Ta4Sr3O12 in Im-3 by r2SCAN meta-GGA → permittivity at 633 nm (ε1) 0.07, permittivity at 633 nm (ε2) 0.23
Al4Ru5Ge in P4/mmm by r2SCAN meta-GGA → permittivity at 633 nm (ε1) 0.02
B2 AlCo in Pm-3m by r2SCAN meta-GGA → permittivity at 633 nm (ε1) 2.1
Co21Zr2B6 in Fm-3m by r2SCAN meta-GGA → permittivity at 633 nm (ε1) 2.4
ordered CoGa0.25Al0.75 in Pmmm by r2SCAN meta-GGA → permittivity at 633 nm (ε1) 2.0
hexagonal NiMg2 by r2SCAN meta-GGA → permittivity at 633 nm (ε1) -1.4